Task: estimate the harmonic transition-state theory on optB88-vdW//rev-vdW-DF2 result for the reaction MoCp(CO)2(NO)* → Mo(cyclo[CCHCHCHCH])(CO)2(NO)* + H* on Mo(110) precovered with 9.1 CO per nm² (1.75 nm² cell) (remark: the same calculation in rev-vdW-DF2 missed its lab check on clean surfaces' barriers; an adsorbed state may be short-lived; the barrier may be too high, as the path starts above the reactants' lowest state; the layer rearranges into a higher form than its reference, and a lower one may exist; may be too fast, as any rise to the separated fragments isn't counted).
Answer: 200 °C forward rate constant, log10(k/s⁻¹) -17.2, 300 °C forward rate constant, log10(k/s⁻¹) -12.0 and 400 °C forward rate constant, log10(k/s⁻¹) -8.3

Q: What does harmonic transition-state theory on RPBE//rev-vdW-DF2 give for the reaction Ru(cymene)(tmm)* → Ru(cyclo[C(CH(CH3)2)CHCHC(CH2)CHCH])(tmm)* + H* on Ru(0001) precovered with 5.0 O per nm² (1.59 nm² cell, cymene: p-cymene, tmm: trimethylenemethane) (remark: may be too fast, as any rise to the separated fragments isn't counted; the reactant is unbound in this method, so this means little)?
A: The 200 °C forward rate constant, log10(k/s⁻¹) is 8.3, the 300 °C forward rate constant, log10(k/s⁻¹) is 9.2 and the 400 °C forward rate constant, log10(k/s⁻¹) is 9.8.

Task: estimate the harmonic transition-state theory on RPBE//rev-vdW-DF2 result for the reaction CCHCHCCHC* → CCHCHC* + CHC* on Rh(111) precovered with 4.0 CO per nm² (1.01 nm² cell).
Answer: 200 °C forward rate constant, log10(k/s⁻¹) -0.9, 300 °C forward rate constant, log10(k/s⁻¹) 1.7, 400 °C forward rate constant, log10(k/s⁻¹) 3.5 and log10 of the reverse reaction rate per site in s⁻¹ at unit coverages and 300 °C 3.1

Q: What does harmonic transition-state theory on r2SCAN+rVV10//rev-vdW-DF2 give for the reaction between N,N′-dimethylacetamidinate (Me-amd*) and O* forming CH₃NC(CH₃)NCH₂* and OH* on Co(0001) (Me-amd: N,N'-dimethylacetamidinate) (remark: the same calculation in rev-vdW-DF2 missed its lab check on barriers)?
A: The log10 of the forward reaction rate per site in s⁻¹ at unit coverages and 200 °C is 1.5, the log10 of the forward reaction rate per site in s⁻¹ at unit coverages and 300 °C is 3.5, the log10 of the forward reaction rate per site in s⁻¹ at unit coverages and 400 °C is 5.0 and the log10 of the reverse reaction rate per site in s⁻¹ at unit coverages and 300 °C is 4.9.

Task: estimate the harmonic transition-state theory on optB88-vdW//rev-vdW-DF2 result for the reaction AlH2(N(CH3)3)* → AlH(N(CH3)3)* + H* on Al-terminated Ni2Al3(10-11) (remark: the same calculation in rev-vdW-DF2 missed its lab check on barriers).
Answer: 200 °C forward rate constant, log10(k/s⁻¹) 9.8, 300 °C forward rate constant, log10(k/s⁻¹) 10.5, 400 °C forward rate constant, log10(k/s⁻¹) 10.9 and log10 of the reverse reaction rate per site in s⁻¹ at unit coverages and 300 °C 8.5

Q: What does harmonic transition-state theory on r2SCAN+rVV10//rev-vdW-DF2 give for the reaction Zr(C₂H₅)Cl₃* → Zr(C₂H₄)Cl₃* + H* on Al-terminated D023-ZrAl₃(110) (remark: the same calculation in rev-vdW-DF2 missed its lab check on barriers; the barrier may be too low, as DFT didn't follow the whole path)?
A: The 200 °C forward rate constant, log10(k/s⁻¹) is 6.9, the 300 °C forward rate constant, log10(k/s⁻¹) is 8.0, the 400 °C forward rate constant, log10(k/s⁻¹) is 8.7 and the log10 of the reverse reaction rate per site in s⁻¹ at unit coverages and 300 °C is 6.9.

Q: What does harmonic transition-state theory on r2SCAN+rVV10//rev-vdW-DF2 give for the reaction Ru(C6H6)(chd)* → Ru(cyclo[CH2CHCHCHCHCH])(C6H6)* + H* on Al-terminated RuAl(100) precovered with 1.2 chd per nm² (1.61 nm² cell, chd: 1,3-cyclohexadiene) (remark: the same calculation in rev-vdW-DF2 missed its lab check on clean surfaces' barriers; may be too fast, as any rise to the separated fragments isn't counted)?
A: The 200 °C forward rate constant, log10(k/s⁻¹) is -3.2, the 300 °C forward rate constant, log10(k/s⁻¹) is -0.5, the 400 °C forward rate constant, log10(k/s⁻¹) is 1.4 and the log10 γ (reaction probability per gas-phase collision with the surface, no blocking by the layer, 300 °C) is -10.8.

Q: What does harmonic transition-state theory on r2SCAN+rVV10//rev-vdW-DF2 give for the reaction AlCpCl* → Al(Cp)* + Cl* on Al/Rh-terminated RhAl(110) (remark: the same calculation in rev-vdW-DF2 missed its lab check on barriers; an adsorbate's ring lies on the surface, and has nearly left its metal)?
A: The 200 °C forward rate constant, log10(k/s⁻¹) is 5.2, the 300 °C forward rate constant, log10(k/s⁻¹) is 6.8 and the 400 °C forward rate constant, log10(k/s⁻¹) is 7.9.